PBE run on SbP, 2D slab, isotropic in-plane strain of +3% finished: mean nearest-neighbour distance = 2.488 angstrom, height difference Δz between the highest and lowest atoms = 2.405 angstrom, shortest Sb nearest-neighbour distance = 2.588 angstrom, maximum first-shell Sb–neighbour separation r_max = 2.842 angstrom
PBE run on alpha-NaAlO₂ (R3̄m), (0001)-plane biaxial strain: +2.4%, cell clamped out of plane finished: mean nearest-neighbour distance = 2.089 angstrom, shortest O nearest-neighbour distance = 1.985 angstrom, maximum first-shell O–neighbour separation r_max = 1.985 angstrom
r2SCAN run on Au₄N₃Br₂Cl (C2) (remark: doubtful) finished: mean nearest-neighbour distance = 2.157 angstrom, shortest N nearest-neighbour distance = 2.000 angstrom
PBE run on Sr₂RuNbO₆ (P4/mmm), +2% [110] uniaxial strain, lateral dimensions fixed finished: mean nearest-neighbour distance = 2.149 angstrom, shortest Sr nearest-neighbour distance = 2.725 angstrom, maximum first-shell Sr–neighbour separation r_max = 2.980 angstrom
PBEsol run on WVSe₂Te₂, 2D slab, lattice parameters set to WMoSe₂Te₂ values finished: mean nearest-neighbour distance = 2.571 angstrom, height difference Δz between the highest and lowest atoms = 3.864 angstrom, average of the 8 shortest interatomic distances from the V site = 2.655 angstrom
PBE run on In3GaTe4, sheet, -3% biaxial strain in its plane finished: mean nearest-neighbour distance = 2.738 angstrom, height difference Δz between the highest and lowest atoms = 5.709 angstrom, shortest In nearest-neighbour distance = 2.655 angstrom, maximum first-shell In–neighbour separation r_max = 2.856 angstrom
PBEsol run on HfTaSi (Pnma), lattice parameters set to HfMoSi values finished: mean nearest-neighbour distance = 2.575 angstrom, average of the 6 shortest interatomic distances from the Ta site = 2.618 angstrom
PBEsol run on Ca₃SnTi₂O₉ (Cmmm), lattice parameters set to Pb₃SnTi₂O₉ values finished: mean nearest-neighbour distance = 2.070 angstrom, average of the 12 shortest interatomic distances from the Ca site = 2.814 angstrom